Calculated properties

- gas-phase silylation reaction VOCl3 + Si2Cl6 → VO(SiCl3)Cl2 + SiCl4: ωB97X-D3(BJ) (remark: a species has a lower, rearranged form) r_V–Si (new bond in product 1) 2.43 angstrom, Mayer bond index for the V-Si bond formed in the first product 0.88, charge on V in the first product from Hirshfeld population analysis 0.37 e